Compound, Case, Theory, Remark, "Effective activation energy of defect diffusion, charge state +1, 100 to 400 °C [eV]"
H interstitial in amorphous In-W-O (In:W = 5:1), mean over samples, HSE06 (relaxed in HSE06) + transition-state theory with r2SCAN prefactors, "a learned potential made the glass; the activation energy is too high, to judge by measurements on In-Ga-Zn oxides", 1.31